Calculated properties

According to DFT (PBEsol), a (0001) slab of MnPt₃ [P6₃/mmc] (t_film = 4.5 Å) has a γ_surf of 1.90 J/m^2. According to WC, Cl(S) (site 4 of 4) in MgZn₂S₂Se [P3m1] (1 in every 16 substituted) (remark: doubtful) has a total magnetic moment per cell of 0.001 μB and a max. atomic spin moment m_s of 0.000 μB. At the DFT (r2SCAN) level, Ba₁₀Sr₅O₁₃Br₂ [C2/m] (closely spaced impurity pair) shows an energy change ΔE on forming the pair from isolated defects of -0.498 eV. According to v2-sregTM, a (110) slab of Sc₂RuPd [P4/mmm] (t_film = 4.6 Å) has an electronic DOS in a window of about ±0.2 eV centered on the Fermi energy of 0.532 states/eV per atom. According to DFT (PBEsol), a neutral Al vacancy in Zr3Rh2AuAl3 [P-62m] (27-atom cell, from the pure elements) has a ΔE_f of 2.31 eV. According to SevenNet-0 (machine-learned potential), Zr₂TiMoZn₂ [Cmmm] has a VRH shear modulus G of 20.22 GPa, a Young's modulus (Voigt–Reuss–Hill average) of 57.41 GPa, an ω_max(Γ) of the simulation cell of 205.7 1/cm, a mixing enthalpy with respect to Cmmm Ti₃MoZn₂ and Cmmm Zr₃MoZn₂ of -20.92 meV per atom, a Poisson's ratio (Hill) of 0.420 and a polycrystalline longitudinal elastic wave velocity v_l of 4.522 km s⁻¹. According to vdW-DF-C09, v(O)⁰ (3-fold site) in YWO₄ [Cmmm] (calculated in a cell of 24 atoms) has an electronic DOS in a window of about ±0.4 eV centered on the Fermi energy of 0.317 states/eV per atom. At the hybrid DFT (HSE06) level, Pb₅TeSe₄ [P1̄] shows an a of 4.411 Å, a lattice parameter b of 7.637 Å, a lattice constant c of 9.871 Å, a density of 8.093 g/cc, an average distance from each atom to its closest neighbor of 3.083 Å and an average distance from Te to its 6 nearest neighbors of 3.210 Å.